Computed values

Within r2SCAN+rVV10, SnS2 in P-3m1, no. 164 (1T polytype, in shear on (0001) along [1-100], other stresses relaxed) (remark: the indices depend on the axes' setting, which may be turned 180° about c from the usual one) is found to have a minimum eigenvalue of the acoustic tensor at 7% shear strain of 0.4 GPa. WC in P-6m2, no. 187 (WC-type structure, under a constant hydrostatic pressure of 8 GPa, in tension along [0001], other stresses relaxed, stress and strain counted from the hydrostatic state) was studied in r²SCAN (remark: past the first instability in r2SCAN), where its effective elastic modulus of the slowest sound wave at tensile strain ε = 15% equals 138.3 GPa and its effective elastic modulus of the slowest sound wave at tensile strain ε = 22.5% equals 57.2 GPa. CuPd in Pm-3m, no. 221 (in tension along [111], other stresses relaxed) was studied in r²SCAN, where its effective elastic modulus of the slowest sound wave at tensile strain ε = 5% equals 13.5 GPa and its effective elastic modulus of the slowest sound wave at tensile strain ε = 7.5% equals 9.8 GPa. W5Si3 in I4/mcm (W5Si3-type structure, in shear on (110) along [001], other stresses relaxed) was studied in r²SCAN, where its minimum eigenvalue of the acoustic tensor at 24.5% shear strain equals 20.0 GPa. Fe in Im-3m, no. 229 (in shear on (123) along [-1-11], other stresses relaxed) was studied in GGA-PBEsol, where its minimum eigenvalue of the acoustic tensor at 17.5% shear strain equals 7.4 GPa. Within r²SCAN, GeTe in R3m, no. 160 (polar rhombohedral structure, in biaxial tension in (10-10), equal strains in the plane, free along its normal) (remark: past the first instability in r2SCAN) is found to have a minimum acoustic tensor eigenvalue ρv² under 6% biaxial strain of -2.4 GPa, a minimum acoustic tensor eigenvalue ρv² under 8% biaxial strain of -6.4 GPa and a minimum acoustic tensor eigenvalue ρv² under 14% biaxial strain of -12.7 GPa. BeO in P63mc, no. 186 (wurtzite structure, in tension along [10-10], other stresses relaxed) was studied in r²SCAN, where its effective elastic modulus of the slowest sound wave at tensile strain ε = 12.5% equals 80.6 GPa.